a bilayer of GaSe-type Ga2SSe (S-Ga-Ga-Se from the bottom) on PtSe2 sliding from AbC AccA to AbC BaaB stacking, sites lettered from the bottom, anions in capitals, strained to a common lattice
functional: HSE06-D3(BJ) on r²SCAN+rVV10 geometries
remark: not checked against measurements
change in the electrostatic potential discontinuity, top-side minus bottom-side vacuum: -66.9 mV
switchable 2D polarization (half the absolute change in out-of-plane dipole moment per unit area): 0.296 pC/m